Task: estimate the LDA result for the (001) surface plane of β-tin Si in No. 141 (4.0 Å film).
Answer: near-Fermi-level density of states (DOS, window half-width ≈ 0.4 eV) 0.455 states/eV per atom

Q: What does PBEsol give for the (010) surface plane of ordered HgS0.5Se0.5 in No. 8 (4.3 Å film)?
A: The specific surface energy is 0.14 J/m^2.

Task: estimate the PBE result for the (001) surface of rutile HfO2 in P42/mnm (8.0 Å film).
Answer: VBM depth below vacuum 5.21 eV

Task: estimate the PBEsol result for the (11-20) surface plane of TiAlO3 in No. 161 (9.9 Å film).
Answer: near-Fermi-level density of states (DOS, window half-width ≈ 0.2 eV) 0.399 states/eV per atom, spin polarization near the Fermi level 99.77 % and max. atomic spin moment m_s 0.751 Bohr magnetons

Task: estimate the TPSS result for a neutral Li self-interstitial (Li_i) in Li8PbO6 in No. 148 (30-atom cell) (remark: doubtful).
Answer: net spin magnetization integrated over the cell 0.125 Bohr magnetons and max. atomic spin moment m_s 0.027 Bohr magnetons

Q: What does PBEsol give for BaPb in No. 63?
A: The average volume per atom is 40.3 Å3/atom.

Q: What does PBEsol give for TiRu3O8 in No. 71?
A: The near-Fermi-level density of states (DOS, window half-width ≈ 0.4 eV) is 0.616 states/eV per atom.

Task: estimate the PET-MAD-S 1.6 (machine-learned potential) result for a neutral missing Se atom (v_Se) (next to 3 W) in WTiSe4 in No. 187 (24-atom cell, from the pure elements) (remark: doubtful: it includes the strain energy of another functional's geometry).
Answer: defect formation enthalpy ΔH_f 3.75 eV

Task: estimate the PBE result for N on the O site (N_O) (next to 2 Pb) in Ba2ZrPbO6 in No. 123 (1 in 24).
Answer: net spin magnetization integrated over the cell 1 Bohr magnetons and max. atomic spin moment m_s 0.591 Bohr magnetons

Task: estimate the PBEsol result for the (001) surface plane of ZrSi2 in No. 70 (8.9 Å film).
Answer: specific surface energy 1.87 J/m^2

Task: estimate the PBEsol result for HfTa2MoW2C6 in No. 6.
Answer: density 13.83 g/cm^3, ⟨d_NN⟩ 2.166 Å, lattice parameter along the a axis 5.402 Å, b-axis lattice constant 3.121 Å, c-axis length 7.664 Å and lattice angle β of the conventional cell 90.38 deg

Q: What does r2SCAN give for a neutral C-on-N antisite (C_N) in Hf2CN in No. 164 (36-atom cell, from the pure elements)?
A: The defect formation enthalpy ΔH_f is 2.15 eV.

Task: estimate the PBE result for a sheet of WSeTe.
Answer: lattice parameter along the a axis 3.431 Å and thickness d from the bottommost to the topmost atom 3.497 Å

Q: What does r2SCAN give for a neutral missing Ru atom (v_Ru) (site 1 of 3) in Ru3Ir5 in No. 38 (32-atom cell, Ir-rich)?
A: The defect formation enthalpy ΔH_f is 1.42 eV.

Q: What does SevenNet-l3i5 (machine-learned potential) give for the (110) surface plane of zinc-blende HgSe in No. 216 (6.6 Å film)?
A: The specific surface energy is 0.15 J/m^2.

Task: estimate the PBEsol result for the (11-20) surface of AlB2-type MgB2 in P6/mmm (6.2 Å film).
Answer: vacuum work function 4.37 eV

Q: What does LAK give for rutile VO2 in No. 136?
A: The near-Fermi-level density of states (DOS, window half-width ≈ 0.4 eV) is 0.430 states/eV per atom, the spin polarization near the Fermi level is 99.76 % and the max. atomic spin moment m_s is 1.117 Bohr magnetons.

Task: estimate the PBE result for N on the S site (N_S) (6-fold site) in Rb2GeS3 in No. 12 (5.56% N).
Answer: net spin magnetization integrated over the cell 1.005 Bohr magnetons and max. atomic spin moment m_s 0.554 Bohr magnetons

Task: estimate the r2SCAN result for a neutral Pb-on-S antisite (Pb_S) (next to 3 Pb) in ordered Pb3ZnS1.5Se2.5 in No. 6 (32-atom cell).
Answer: calculated ε(lowest unoccupied) − ε(highest occupied) 0.000 eV

Task: estimate the PBEsol result for a neutral S-on-Se antisite (S_Se) (site 1 of 2) in a sheet of Hf3S4Se2 (27-atom cell).
Answer: calculated width of the largest electronic gap close to E_F 0.955 eV and calculated ε(lowest unoccupied) − ε(highest occupied) 0.955 eV

Q: What does rigid-ion Morse (force field) give for Ti2SnO6 in No. 21?
A: The average volume per atom is 20.7 Å3/atom.

Q: What does HSE06@PBE give for the (111) surface of fluorite CdF2 in Fm-3m (6.3 Å film)?
A: The VBM depth below vacuum is 9.96 eV.
Measurements on CdF2 (Fm-3m) find an ionisation energy of 11.7 eV (photoemission threshold, Ar-sputtered and annealed surface, UPS).

Task: estimate the LDA result for the (010) surface plane of In2AlAsSb2 in No. 44 (6.6 Å film).
Answer: VBM depth below vacuum 4.97 eV

Q: What does optB88-vdW give for a neutral missing Nb atom (v_Nb) in ZrNbCN in No. 123 (32-atom cell, from the pure elements)?
A: The defect formation enthalpy ΔH_f is 2.87 eV.